Computed values

Formula	Symmetry	Functional	Result
SnNbF7	P21/m	r2SCAN with spin–orbit coupling	spin splitting of the valence band 0.00 meV; valence-band spin-splitting coefficient α 0.00 eV Å; CB spin splitting 0.00 meV; linear spin-splitting coefficient of the conduction band 0.00 eV Å
C14H16CdCl4N2	P21/c	r2SCAN with spin–orbit coupling	spin splitting of the valence band 0.00 meV; valence-band spin-splitting coefficient α 0.00 eV Å; CB spin splitting 0.00 meV; linear spin-splitting coefficient of the conduction band 0.00 eV Å
C7H7IO2	P21	r2SCAN with spin–orbit coupling	spin splitting of the valence band 74 meV; CB spin splitting 8 meV
CsK2B4PO10	P-1	r2SCAN with spin–orbit coupling	spin splitting of the valence band 0.00 meV; valence-band spin-splitting coefficient α 0.00 eV Å; CB spin splitting 0.00 meV; linear spin-splitting coefficient of the conduction band 0.00 eV Å
Ba3SrBi2S	Immm	r2SCAN with spin–orbit coupling	spin splitting of the valence band 0.00 meV; valence-band spin-splitting coefficient α 0.00 eV Å; CB spin splitting 0.00 meV; linear spin-splitting coefficient of the conduction band 0.00 eV Å
C14H15NO6	P-1	r2SCAN with spin–orbit coupling	spin splitting of the valence band 0.00 meV; valence-band spin-splitting coefficient α 0.00 eV Å; CB spin splitting 0.00 meV; linear spin-splitting coefficient of the conduction band 0.00 eV Å
Ba2BS6	P21/c	r2SCAN with spin–orbit coupling	spin splitting of the valence band 0.00 meV; valence-band spin-splitting coefficient α 0.00 eV Å; CB spin splitting 0.00 meV; linear spin-splitting coefficient of the conduction band 0.00 eV Å
C9H7BN10	P-1	r2SCAN with spin–orbit coupling	spin splitting of the valence band 0.00 meV; valence-band spin-splitting coefficient α 0.00 eV Å; CB spin splitting 0.00 meV; linear spin-splitting coefficient of the conduction band 0.00 eV Å
C5H6O3	P212121	r2SCAN with spin–orbit coupling	spin splitting of the valence band 1 meV; CB spin splitting 0.00 meV
C8H16FeN4Na2O4S2	P21/c	r2SCAN with spin–orbit coupling	spin splitting of the valence band 0.00 meV; valence-band spin-splitting coefficient α 0.00 eV Å; CB spin splitting 0.00 meV; linear spin-splitting coefficient of the conduction band 0.00 eV Å
K8P2S	Immm	r2SCAN with spin–orbit coupling	spin splitting of the valence band 0.00 meV; valence-band spin-splitting coefficient α 0.00 eV Å; CB spin splitting 0.00 meV; linear spin-splitting coefficient of the conduction band 0.00 eV Å
C18H14N2O3	P-1	r2SCAN with spin–orbit coupling	spin splitting of the valence band 0.00 meV; valence-band spin-splitting coefficient α 0.00 eV Å; CB spin splitting 0.00 meV; linear spin-splitting coefficient of the conduction band 0.00 eV Å
Ca2GeSiN4	I-4	r2SCAN with spin–orbit coupling	spin splitting of the valence band 0.00 meV; CB spin splitting 0.00 meV
RbGaS2	C2/c	r2SCAN with spin–orbit coupling	spin splitting of the valence band 0.00 meV; valence-band spin-splitting coefficient α 0.00 eV Å; CB spin splitting 0.00 meV; linear spin-splitting coefficient of the conduction band 0.00 eV Å
CsRb2PdF5	P4/mbm	r2SCAN with spin–orbit coupling	spin splitting of the valence band 0.00 meV; valence-band spin-splitting coefficient α 0.00 eV Å; CB spin splitting 0.00 meV; linear spin-splitting coefficient of the conduction band 0.00 eV Å
KCN	R3m	r2SCAN with spin–orbit coupling	spin splitting of the valence band 0.00 meV; CB spin splitting 0.00 meV
Na2SrSn3O8	R3m	r2SCAN with spin–orbit coupling	spin splitting of the valence band 0.00 meV; CB spin splitting 0.00 meV
BaSn2S3	C2/c	r2SCAN with spin–orbit coupling	spin splitting of the valence band 0.00 meV; valence-band spin-splitting coefficient α 0.00 eV Å; CB spin splitting 0.00 meV; linear spin-splitting coefficient of the conduction band 0.00 eV Å
C14H12N2O3	Cc	r2SCAN with spin–orbit coupling	spin splitting of the valence band 0.00 meV; CB spin splitting 0.00 meV
C15H15NO2	P-1	r2SCAN with spin–orbit coupling	spin splitting of the valence band 0.00 meV; valence-band spin-splitting coefficient α 0.00 eV Å; CB spin splitting 0.00 meV; linear spin-splitting coefficient of the conduction band 0.00 eV Å
CsAg2PSe4	I222	r2SCAN with spin–orbit coupling	spin splitting of the valence band 0.00 meV; valence-band spin-splitting coefficient α 0.08 eV Å; CB spin splitting 0.00 meV
MgAs4	P21/c	r2SCAN with spin–orbit coupling	spin splitting of the valence band 0.00 meV; valence-band spin-splitting coefficient α 0.00 eV Å; CB spin splitting 0.00 meV; linear spin-splitting coefficient of the conduction band 0.00 eV Å
C21H16O2S	P1	r2SCAN with spin–orbit coupling	spin splitting of the valence band 0.00 meV; CB spin splitting 0.00 meV
CsRbWS4	P21/m	r2SCAN with spin–orbit coupling	spin splitting of the valence band 0.00 meV; valence-band spin-splitting coefficient α 0.00 eV Å; CB spin splitting 0.00 meV; linear spin-splitting coefficient of the conduction band 0.00 eV Å